Simulation summary

cubic Ni₂RuGe [Fm3̄m, No. 225], fixed RuNi₂Cd cell
functional: GGA-PBEsol
density of states within about 0.2 eV of the Fermi level: 1.404 states/eV per atom
mean Fermi velocity: 1.866 10⁵ m/s
spin polarisation near the Fermi level: -27.86 %
largest spin moment on one atom: 0.575 μB

monoclinic VNb₃C₂N₂ [Cm, No. 8]
functional: GGA-PBEsol
density of states within about 0.2 eV of the Fermi level: 0.571 states/eV per atom

cubic SnPdRhMn [F4̄3m, No. 216], at 15 gigapascals
functional: GGA-PBE
density of states within about 0.2 eV of the Fermi level: 0.606 states/eV per atom
mean Fermi velocity: 4.833 10⁵ m/s
spin polarisation near the Fermi level: -22.82 %
largest spin moment on one atom: 3.554 μB

rhombohedral Zr₆CN₃ [R3, No. 146]
functional: SCAN
density of states within about 0.2 eV of the Fermi level: 0.596 states/eV per atom

WP2 [Cmc21], +3.6% shear strain between [010] and [001]
functional: GGA-PBEsol
density of states within about 0.2 eV of the Fermi level: 0.184 states/eV per atom
energy relative to the unstrained cell: 9.589 meV/atom
shear stress: 5.864 GPa

monoclinic Ni₃CoGe₂Si₂ [Pm, No. 6], +1.5% biaxial strain parallel to (001)
functional: r²SCAN
density of states within about 0.2 eV of the Fermi level: 0.273 states/eV per atom

Fe [Im-3m]
functional: r²SCAN
density of states within about 0.2 eV of the Fermi level: 0.749 states/eV per atom
mean Fermi velocity: 4.411 10⁵ m/s
spin polarisation near the Fermi level: -67.60 %
largest spin moment on one atom: 2.692 μB
measured: ordered moment 2.18 μB (for Fe, spin moment, 3d plus 4s, neutron diffraction)

orthorhombic SnC₇ [Pmm2, No. 25]
functional: GGA-PBEsol
density of states within about 0.2 eV of the Fermi level: 0.072 states/eV per atom